First-principles data

Q: What does r²SCAN give for Ba5Ag2Au (C2/c)?
A: The density of electronic states at εF is 0.87 per eV per atom.

Task: estimate the r²SCAN result for CaLa3Al8 (P3m1).
Answer: average interband dielectric loss factor ε″ over the 800–2500 nm band 46

Task: estimate the r²SCAN result for the 99Ru Mössbauer effect in SrCaRu2Ge2 (P4mm).
Answer: Ru isomer shift δ (vs. Ru metal) -0.47 mm/s, Ru Mössbauer quadrupole coupling constant e²qQ 0.58 mm/s, electric field gradient Vzz at Ru 7.54 ×10²¹ V/m² and Ru-site field-gradient asymmetry parameter 0.00

Task: estimate the r2SCAN+rVV10 result for C4H12CuN10O2 (P21/c).
Answer: magnitude of the O quadrupole coupling constant 8.06 MHz and highest nuclear quadrupole resonance frequency of oxygen 2.19 MHz